At the TASK on r2SCAN geometries level, SiGe (F-43m) with Tl on 3.12% of the Ge sites (7.3×10²⁰ cm⁻³) (ordered alloy, periodic array of neutral dopants, at the undoped r2SCAN lattice, no spin-orbit coupling) (remark: not checked against measurements) shows a valence band edge shift due to doping (lowest split component) of -0.858 eV, a spectral weight of the lowest VBM-derived level of 11 %, a change in energy with doping of the next-to-lowest level arising from valence band edge splitting of 0.209 eV and a weight of the second-lowest split VBM level in the spectral function of 88 %. At the LAK on r2SCAN geometries level, Sc-substituted InGaZnO₄ (R3m, 25% of the Zn sublattice, 3.1×10²¹ cm⁻³) (ordered uncharged dopants in a crystal with separate gallium and zinc layers, r2SCAN-optimized lattice of the undoped material, spin-orbit effects ignored) (remark: not checked against measurements; the valence band edge is ill-defined) shows a valence band edge shift due to doping (lowest split component) of -0.928 eV, a spectral weight of the lowest VBM-derived level of 17 %, a change in energy with doping of the next-to-lowest level arising from valence band edge splitting of -0.456 eV, a weight of the second-lowest split VBM level in the spectral function of 46 %, a shift on doping of the third-lowest level into which the valence band edge splits of 5.838 eV and a spectral weight of the third-lowest level into which the valence band edge splits of 9 %. According to DFT-r2SCAN, heavily aluminum-doped In₂O₃ (Ia-3) with 6.25% indium-site substitution (1.9×10²¹ cm⁻³) (r2SCAN cell dimensions of the dopant-free crystal, periodic neutral dopants on 6-coordinate sites with O ligands, local point group -3, spin-orbit effects excluded) (remark: not checked against measurements; another form is close in energy, and other methods may prefer it) has a valence band edge shift due to doping (lowest split component) of -0.060 eV, a spectral weight of the lowest VBM-derived level of 9 %, a change in energy with doping of the next-to-lowest level arising from valence band edge splitting of 0.075 eV and a weight of the second-lowest split VBM level in the spectral function of 73 %. At the TASK on r2SCAN geometries level, 4H-SiC (space group P6₃mc) with 1.56% of the C atoms replaced by Al (7.6×10²⁰ cm⁻³) (neutral impurity under periodic boundary conditions, hexagonal-layer site surrounded by 4 Si, site-symmetry group 3m, cell held at the undoped r2SCAN lattice, without spin-orbit coupling) (remark: not checked against measurements; another form is close in energy, and other methods may prefer it) shows an energy of the lowest majority-spin VBM-derived level relative to the undoped VBM of -0.130 eV, a spectral weight w of the lowest-lying sublevel of the majority-spin valence-band edge of 82 %, an energy shift on doping of the second-lowest component of the split valence band maximum in the majority-spin channel of 1.174 eV and a majority-spin spectral weight carried by the second-lowest level arising from the splitting of the valence band maximum (VBM) of 14 %. At the HSE06 on r2SCAN geometries level, Br-doped β-Ga₂O₃ (C2/m, 2.78% of O sites substituted, 1.6×10²¹ cm⁻³) (periodic array of neutral dopants, site beside 3 Ga (1 of them tetrahedral), at the undoped r2SCAN lattice, no spin-orbit coupling) (remark: not checked against measurements; forms that distort the whole host were lower) shows a valence band edge shift due to doping (lowest split component) of -0.226 eV, a spectral weight of the lowest VBM-derived level of 28 %, a change in energy with doping of the next-to-lowest level arising from valence band edge splitting of 0.017 eV, a weight of the second-lowest split VBM level in the spectral function of 9 %, a shift on doping of the third-lowest level into which the valence band edge splits of 0.192 eV and a spectral weight of the third-lowest level into which the valence band edge splits of 54 %. At the DFT-r2SCAN level, 4H-SiC (space group P6₃mc) with 1.56% of the C atoms replaced by Sn (7.6×10²⁰ cm⁻³) (neutral impurity under periodic boundary conditions, hexagonal-layer site surrounded by 4 Si, site-symmetry group 3m, cell held at the undoped r2SCAN lattice, without spin-orbit coupling) (remark: not checked against measurements; another form is close in energy, and other methods may prefer it) shows a valence band edge shift due to doping (lowest split component) of -0.142 eV, a spectral weight of the lowest VBM-derived level of 80 %, a change in energy with doping of the next-to-lowest level arising from valence band edge splitting of 0.960 eV and a weight of the second-lowest split VBM level in the spectral function of 16 %. According to LAK on r2SCAN+rVV10 geometries, Te-site-doped 2H-MoTe₂ (P63/mmc) with an atomic ratio P/(Te + P) of 2.08% (5.4×10²⁰ cm⁻³) (layered bulk crystal, periodic neutral dopants, pristine r2SCAN+rVV10 cell, no SOC) (remark: not checked against measurements; its carriers are neither clearly free nor bound; the valence band edge is ill-defined) has an energy of the lowest minority-spin VBM-derived level relative to the undoped VBM of -0.179 eV, a spectral weight of the lowest minority-spin level formed by the splitting of the top of the valence band of 51 %, an energy shift on doping of the second-lowest component of the split valence band maximum in the minority-spin channel of 0.355 eV and a minority-spin spectral weight of the second-lowest VBM sublevel of 46 %. At the TASK on r2SCAN geometries level, Ge (Fd-3m) with Tl on 0.781% of the Ge sites (3.4×10²⁰ cm⁻³) (periodic array of neutral dopants, at the undoped r2SCAN lattice, no spin-orbit coupling, conduction band edge taken at L) (remark: not checked against measurements) shows a valence band edge shift due to doping (lowest split component) of -0.578 eV, a spectral weight of the lowest VBM-derived level of 9 %, a change in energy with doping of the next-to-lowest level arising from valence band edge splitting of 0.115 eV and a weight of the second-lowest split VBM level in the spectral function of 90 %.